Computed values

At the r2SCAN meta-GGA level, Ti2SiN (R-3m) (+2.25% (11-20) biaxial strain, out-of-plane dimension fixed) shows a mean distance to the closest neighbouring atom of 2.263 angstrom, a shortest Si–X distance (X in the first shell) of 2.764 angstrom and a maximum first-shell Si–neighbour separation r_max of 3.035 angstrom.
According to DFT (PBEsol), CaY2Ta2O9 (I4/mmm) (at 4 GPa) has a volume of 12.7 Å³/atom.
At the HSE06@PBE level, Zn3Mg2STe4 (Cm) shows a calculated lowest direct band-gap energy E_dir of 2.314 eV.
According to PBEsol+D3, SnCu3 (P-6m2) has a density of states N(E) averaged over approximately EF ± 0.2 eV of 0.421 states/eV per atom.